Calculated properties

r2SCAN+rVV10 predicts that an SnS-type monolayer of GeS (at -1% biaxial strain, in a form with no polar shift, on the polar form's lattice) (remark: not checked against measurements; the gap closes away from the polar form, so it's sensitive to the k-mesh) has an energy difference ΔE relative to the polar phase of 826.55 meV per 4-atom cell.
DFT (r2SCAN) predicts that the SnS-type GeSe monolayer (in a form with the cell's two metals shifted opposite ways, on the polar form's lattice) (remark: not checked against measurements; the gap closes away from the polar form, so it's sensitive to the k-mesh) has an energy difference ΔE relative to the polar phase of 230.99 meV per 4-atom cell.
DFT-PBEsol predicts that an SnS-type monolayer of SnS (at +2% strain along the zigzag axis with the other axis held, in a form with the polar displacement turned along the zigzag axis, on the polar form's lattice) (remark: not checked against measurements) has an energy difference ΔE relative to the polar phase of -3.39 meV per 4-atom cell.
DFT (r2SCAN) predicts that an SnS-type monolayer of SnSe (at +2% strain along the zigzag axis with the other axis held, in a form with no polar shift, on the polar form's lattice) (remark: not checked against measurements) has an energy difference ΔE relative to the polar phase of 159.65 meV per 4-atom cell.
r2SCAN+rVV10 predicts that an SnS-type monolayer of SnTe (at +4% strain along the zigzag axis with the other axis held, in a form with the polar displacement turned along the zigzag axis, on the polar form's lattice) (remark: not checked against measurements) has an energy difference ΔE relative to the polar phase of -15.74 meV per 4-atom cell.